CuV2O6 (C2/m) by PBE -> average distance from the Cu site to its 6 nearest neighbors 2.137 Å
Cd3CuSn2O8 (Pm) by PBEsol -> average distance from the Cu site to its 6 nearest neighbors 2.239 Å
Cu4HfSnO8 (P2/m) by PBE -> average distance from the Cu site to its 6 nearest neighbors 2.207 Å
Mg5CuO6 (P2/m) by PBE -> average distance from the Cu site to its 6 nearest neighbors 2.166 Å